Calculated properties

At the RPBE//r²SCAN+rVV10 level, the reaction O-H* + Hf(OMe)4 → O-Hf(OMe)3* + MeOH (first ligand exchange) on α-cristobalite SiO2(101) terminated by 4.9 non-geminal single silanol groups per nm² (1.63 nm² cell) (remark: r2SCAN+rVV10 missed its lab check on barriers) shows an Ea from the adsorbed state of 0.02 eV, an apparent activation energy (TS relative to the separated reactants) of 0.14 eV, a reverse barrier from the adsorbed products of 0.56 eV and an energetic span of the reaction path, desorption included (largest rise from any state to a later one) of 0.23 eV.